First-principles data

YCu2As2 in P-3m1 was studied in HSE06, where its formation enthalpy equals -0.73 eV per atom.
Within PBEsol, TaMoN2 in P321 is found to have a bulk modulus B of 325 GPa.